r2SCAN+rVV10 predicts that CHF3 on an amorphous SiO2 surface with an Si-CH3 density of 4.1 nm⁻² (coverage 0.69 per nm², intact) (remark: one small patch, and a learned potential made the glass) has a shortest nonbonded H···O distance between adsorbate H and surface O of 2.48 Å, a largest change in C-F bond length on adsorption of 0.007 Å and a largest change in C-H bond length on adsorption of -0.002 Å.